Compound; Space group; Functional; Result
Fe2HfSn; Fm-3m; DFT (r2SCAN); ΔE_f -0.09 eV per atom
Hf4ZnC2; Cmcm; DFT (r2SCAN); "electric field gradient V_zz at Zn -2.48 ×10²¹ V/m²; η of the EFG at Zn 0.69; size of the Zn NMR quadrupolar coupling C_Q 7.33 MHz; highest NQR transition frequency for Zn 2.04 MHz; electric field gradient V_zz at C 0.31 ×10²¹ V/m²; η of the EFG at C 0.21"